Simulation summary

Neutral V_{Mo} in trigonal NbMoCr2Al2C2 (P3m1) (32-atom supercell, elemental reference states) was studied in r2SCAN (remark: doubtful: it includes the strain energy of another functional's geometry), where its defect formation energy equals 1.85 eV.

Within HSE06@PBE, the (110) surface of C (Fd-3m) (5.0 Å film, hydrogen-capped) is found to have an ionization potential of 4.07 eV.

A freestanding sheet of Bi6SeS2Te6 was studied in PBEsol (remark: doubtful: the cell and its end members may not have kept one structure), where its energy of mixing from Bi2SeTe2 and Bi2STe2 as such sheets equals 2.361 meV/atom.

Within r2SCAN, a freestanding sheet of chromium sulfide bromide is found to have an ionization potential of 6.59 eV.

monoclinic ordered Hf0.5Ti0.5Ge (P2_1/m) was studied in LDA (VWN), where its density of states at the Fermi level equals 0.207 states/eV per atom.

Hf2ZrTiO8 (P1) was studied in PBE, where its volume equals 11.5 Å³ per atom.

Within r2SCAN, orthorhombic InGaAlSb3 (Imm2) is found to have a calculated band gap of 0.64 eV.

rhombohedral ordered Mg0.5Zn0.5O(11-20) (R-3m) (film thickness 5.9 Å) was studied in PBE, where its electron affinity equals 3.52 eV.